Computed values

Within DFT-r2SCAN, calcite-type strontium carbonate is found to have a shear modulus of 22 GPa and a Young's modulus E of 59 GPa. In the lab, SrCO3 (strontianite (aragonite type), Pnma) shows a shear modulus of 32 GPa (single crystal, 298 K, from single-crystal stiffnesses, Brillouin spectroscopy).
Within DFT-r2SCAN, Be3ZnPo4 (space group P-43m) is found to have a shear modulus of 29 GPa and a Young's modulus E of 73 GPa.
Within r²SCAN+rVV10, In2AlN3 (space group I-4m2) is found to have a shear modulus of 71 GPa and a Young's modulus E of 187 GPa.
Sr8SiBi2Te3 (space group C2) was studied in r²SCAN+rVV10, where its shear modulus equals 21 GPa and its Young's modulus E equals 53 GPa.
Within DFT-r2SCAN, PbMg11Te12 (space group P3m1) is found to have a shear modulus of 10 GPa and a Young's modulus E of 26 GPa.
Within r²SCAN+rVV10, In2SnSe (space group I-42d) is found to have a shear modulus of 17 GPa and a Young's modulus E of 45 GPa.
Within DFT-r2SCAN, ScHf3Ni12 (space group Im-3m) is found to have a shear modulus of 97 GPa and a Young's modulus E of 248 GPa.
ZnIn14TcO24 (space group P-1) was studied in DFT-r2SCAN, where its shear modulus equals 64 GPa and its Young's modulus E equals 170 GPa.
Within DFT-r2SCAN, La7AcZr6N14 (space group R-3) is found to have a shear modulus of 101 GPa and a Young's modulus E of 252 GPa.
Within DFT-r2SCAN, CsCu2VSe4 (space group Ama2) is found to have a shear modulus of 10 GPa and a Young's modulus E of 25 GPa.
ZrMnNi4 (space group F-43m) was studied in DFT-r2SCAN, where its shear modulus equals 90 GPa and its Young's modulus E equals 232 GPa.
Within DFT-r2SCAN, AgNb2O6 (space group Pbcn) is found to have a shear modulus of 54 GPa and a Young's modulus E of 141 GPa.